Computed values

Formula; Space group; Functional; Remark; E_f [eV/atom]; observed
AgSbF₆; Fm3̄m; DFT (LDA); doubtful: it includes the strain energy of another functional's geometry; -2.05; -
Al₂Ga₅InP₂As₆; Fmm2; DFT-PBEsol; -; -0.34; -
RbI₃; Pnma; mBEEF; doubtful: it includes the strain energy of another functional's geometry; -1.06; formation enthalpy = -82.8 kcal/mol, or -0.898 eV/atom (298 K)
Al₆NiRu₃; Amm2; DFT-r2SCAN; -; -0.70; -